DFT results

With DD-PBE0 on HSE06 geometries, we obtain for a vacancy of Ge next to a vacancy of Si in zinc-blende SiGe (F-43m) (an ordered alloy, charge +1, spin 1/2, about Cs symmetry, nucleus: Si with 4 Ge at 2.39 to 2.43 Å, 3.92 Å from the atom with the most spin, mean of 2 alike) (remark: the isotropic part lacks core polarization) a ²⁹Si isotropic hyperfine coupling constant of -11.1 MHz and an anisotropic HF interaction constant b for ²⁹Si (defined by A∥ = a + 2b) of -1.35 MHz.

With hybrid DFT (HSE06), we obtain for the C self-interstitial adjacent to N in an interstitial position in 4H-SiC (4H polytype, charge 0, spin 1/2, about C1 symmetry, nucleus: Si with 4 C at 1.84 to 1.89 Å, 2.75 Å from the atom with the most spin) (remark: this charge is never the stable one; the isotropic part lacks core polarization) a ²⁹Si isotropic hyperfine coupling constant of -102 MHz and an anisotropic HF interaction constant b for ²⁹Si (defined by A∥ = a + 2b) of -7.07 MHz.

Calculations on a Pt substitutional adjacent to C in an interstitial position in Si (charge +1, spin 1/2, about Cs symmetry, nucleus: Si with 1 C at 1.84 Å, 3 Si at 2.33 to 2.44 Å and 1 Pt at 2.68 Å, 1.84 Å from the atom with the most spin) with DD-PBE0 on HSE06 geometries (remark: the isotropic part lacks core polarization) yield a ²⁹Si isotropic hyperfine coupling constant of 22.3 MHz and an anisotropic HF interaction constant b for ²⁹Si (defined by A∥ = a + 2b) of 0.69 MHz.

Calculations on the Si self-interstitial in β-Si3N4 (P63/m) (charge +3, spin 1/2, about Cs symmetry, nucleus: Si with 3 N at 1.74 to 1.93 Å and 1 Si at 2.46 Å, part of the defect and with the most spin) with PBEsol on HSE06 geometries (remark: the isotropic part lacks core polarization) yield a ²⁹Si isotropic hyperfine coupling constant of -1286 MHz and an anisotropic HF interaction constant b for ²⁹Si (defined by A∥ = a + 2b) of -43.2 MHz.

With PBEsol on HSE06 geometries, we obtain for an Al substitutional on Si in orthorhombic Si2N2O (Cmc21) (charge +1, spin 1, about C1 symmetry, nucleus: Si with 1 O at 1.60 Å and 3 N at 1.70 to 1.77 Å, 1.77 Å from the atom with the most spin) (remark: the isotropic part lacks core polarization) a ²⁹Si isotropic hyperfine coupling constant of 8.59 MHz and an anisotropic HF interaction constant b for ²⁹Si (defined by A∥ = a + 2b) of 0.16 MHz.

Calculations on a Fe substitutional on Si in α-quartz SiO2 (charge +1, spin 3/2, about C2 symmetry, nucleus: Si with 4 O at 1.59 to 1.66 Å, 3.21 Å from the atom with the most spin, mean of 2 alike) with DD-PBE0 on HSE06 geometries (remark: the isotropic part lacks core polarization) yield a ²⁹Si isotropic hyperfine coupling constant of -9.60 MHz and an anisotropic HF interaction constant b for ²⁹Si (defined by A∥ = a + 2b) of -1.22 MHz.

Calculations on a Si substitutional on Al adjacent to H in an interstitial position in alpha-Al2O3 (R-3c) (charge -1, spin 1/2, about C3 symmetry, nucleus: Si with 1 H at 1.41 Å and 3 O at 1.80 Å, part of the defect and with the most spin) with PBEsol on HSE06 geometries (remark: the isotropic part lacks core polarization) yield a ²⁹Si isotropic hyperfine coupling constant of -2015 MHz and an anisotropic HF interaction constant b for ²⁹Si (defined by A∥ = a + 2b) of -47.7 MHz.